Computed values

TiMnPt2 (space group I4/mmm) by DFT-LDA → density of electronic states g(E) within roughly 0.4 eV on either side of the Fermi level 0.836 states/eV per atom, spin polarisation near the Fermi level -34.42 %, maximum site-projected spin moment 3.150 μB
PdPt$_2$Sn$_4$ (space group Cm, #8) by GGA-PBEsol → density of electronic states g(E) within roughly 0.4 eV on either side of the Fermi level 0.348 states/eV per atom, Voigt–Reuss–Hill shear modulus 39.75 GPa, VRH-averaged elastic modulus E 107.4 GPa, Γ-point frequency of the computational cell's topmost phonon branch 199.7 cm⁻¹, mixing enthalpy with respect to C2/m Pd$_3$Sn$_4$ and C2/m Pt$_3$Sn$_4$ -11.27 meV atom⁻¹, Hill-averaged Poisson ratio 0.351
AlB$_2$ (space group P6/mmm, #191) by HSE → density of electronic states g(E) within roughly 0.4 eV on either side of the Fermi level 0.108 states/eV per atom
PbSiGe6 (space group I-4) by r²SCAN → density of electronic states g(E) within roughly 0.4 eV on either side of the Fermi level 0.035 states/eV per atom, Γ-point frequency of the computational cell's topmost phonon branch 362.6 cm⁻¹, mixing enthalpy with respect to I$\bar{4}$2d PbGe$_3$ and I$\bar{4}$2d SiGe$_3$ 26.54 meV atom⁻¹